Calculated properties

Calculations on GeSi5 (I-4m2) (at 2 GPa) with GGA-PBEsol yield a theoretical minimum direct energy gap of 0.447 eV.
With evGW0@r2SCAN, we obtain for Ga₂AgCuS₂Se₂ (P1) (on the lattice of CuAgIn2S2Se2) a theoretical minimum direct energy gap of 0.696 eV.
Calculations on NbNaAg₂Se₄ (I-42m) (on the lattice of K2NaNbSe4) with HISS yield a theoretical minimum direct energy gap of 1.865 eV.
With TASK, we obtain for CaAl2Te4 (P4/nbm) (-0.5% biaxial strain in the (001) plane) a theoretical minimum direct energy gap of 2.789 eV.
Calculations on YPSe4 (P-1) (at 1 GPa) with HSEsol yield a theoretical minimum direct energy gap of 2.028 eV.
With DD-r2SCANH+SOC, we obtain for Lu3CuO6 (P-1) (+1% uniaxial strain along [100]) a theoretical minimum direct energy gap of 2.736 eV.
With HSE, we obtain for CsBrF₂ (Pnnm) (at 4 GPa) a theoretical minimum direct energy gap of 5.178 eV.
Calculations on K₂N₃I (P4/mbm) with r²SCAN yield a theoretical minimum direct energy gap of 4.692 eV.